CH3O on ruthenium(0001) with a Me-amd precoverage of 3.1 per nm², 1.59 nm² cell, Me-amd: N,N'-dimethylacetamidinate by rev-vdW-DF2 → total net Bader charge summed over the adsorbate atoms -0.55 e, adsorbate-induced work function change -0.04 eV, highest-frequency harmonic mode of the adsorbate 2879 cm^-1
chd adsorbed on Mo(110) precovered with 2.3 (Cp) per nm², 1.75 nm² cell, chd: 1,3-cyclohexadiene by rev-vdW-DF2 → total net Bader charge summed over the adsorbate atoms -1.04 e, adsorbate-induced work function change 0.04 eV, highest-frequency harmonic mode of the adsorbate 3059 cm^-1
N2H4(ads) on Cl-precovered Rh(211) with an Cl areal density of 5.6 × 10^14 cm⁻², lateral cell area: 1.07 nm² by rev-vdW-DF2 → total net Bader charge summed over the adsorbate atoms 0.37 e, adsorbate-induced work function change -0.15 eV, highest-frequency harmonic mode of the adsorbate 3288 cm^-1
cyclo-C(CF3)CHC(CF3)OSiO adsorption structure on Ir(111) by rev-vdW-DF2 → total net Bader charge summed over the adsorbate atoms 0.42 e, ΔWF on adsorption, 1.61 nm² per adsorbate 0.13 eV, highest-frequency harmonic mode of the adsorbate 3113 cm^-1